Calculated properties

* cubic strontium stannate [Pm-3m]: DFT-r2SCAN compression modulus 167 GPa
* Ba2H5Ni [I4mm]: DFT-r2SCAN compression modulus 39 GPa
* ordered CdPbSb1.5P0.5 [C2]: r2SCAN+rVV10 compression modulus 44 GPa
* Ga3LaPd [I-4m2]: r2SCAN+rVV10 compression modulus 97 GPa